DFT results

Formula	Functional	Remark	Thermochemical threshold at 0 K [eV]
gas-phase dissociative electron attachment e⁻ + GaCl2(OMe) → GaCl(OMe)⁻ + Cl	B2GP-PLYP-D3(BJ)//ωB97X-D3(BJ)	not checked against measurements	1.55
gas-phase dissociative electron attachment e⁻ + GaMe(NHMe) → Ga(NHMe) + CH3⁻	PBE0-D3(BJ)//ωB97X-D3(BJ)	not checked against measurements	1.25
dissociative ionization of gaseous BCl(OH₂) to BCl⁺ + H₂O + 2e⁻ by electron impact	B2GP-PLYP-D3(BJ)//ωB97X-D3(BJ)	not checked against measurements	9.85
the gas-phase dissociative electron attachment e⁻ + SiH3(StBu) → SiH3 + StBu⁻	B2GP-PLYP-D3(BJ)//ωB97X-D3(BJ)	not checked against measurements	1.59
the gas-phase dissociative electron attachment e⁻ + ZnMe(SiCl3) → Zn(SiCl3) + CH3⁻	B2GP-PLYP-D3(BJ)//ωB97X-D3(BJ)	not checked against measurements	3.01
the gas-phase dissociative ionization e⁻ + GaMe2(CH2tBu) → GaMe(CH2tBu) + CH3⁺ + 2 e⁻	r2SCAN-D4//ωB97X-D3(BJ)	not checked against measurements	13.10
the gas-phase ion-pair formation e⁻ + SbMe2(NHMe) → SbMe2⁻ + NHMe⁺ (rearranged) + e⁻	ωB97M-V//ωB97X-D3(BJ)	not checked against measurements	7.58
gas-phase DEA pathway of Sn(NH₂)₄ with Sn(NH₂)₃⁻ as the ionic fragment and NH₂ as the neutral fragment	PBE0-D3(BJ)//ωB97X-D3(BJ)	not checked against measurements	1.10
the gas-phase ion-pair formation e⁻ + In(allyl)Me → InMe⁺ + allyl⁻ + e⁻	r2SCAN-D4//ωB97X-D3(BJ)	not checked against measurements	7.43
PdS(g) + e⁻ → Pd(g) + S⁻(g)	ωB97M-V//ωB97X-D3(BJ)	not checked against measurements; unsure, as CCSD(T) disagrees	0.19
the gas-phase dissociative ionization e⁻ + TaCl5(AsH3) → TaCl4(AsH3) + Cl⁺ + 2 e⁻	B2GP-PLYP-D3(BJ)//ωB97X-D3(BJ)	not checked against measurements	16.67
the gas-phase dissociative electron attachment e⁻ + Fe(PF3) → Fe⁻ + PF3	B2GP-PLYP-D3(BJ)//ωB97X-D3(BJ)	not checked against measurements; a ground state's spin is unsure	0.03